Calculated properties

## TiPtS$_{2}$Se$_{2}$ [No. 156]
rVV10 results
cell volume per atom: 21.2 Å3/atom

## Sr$_{4}$SbAs [No. 63]
PET-OMAD-S (machine-learned potential) results
remark: without LO-TO splitting
ω$_{max}$(Γ): 156 cm⁻¹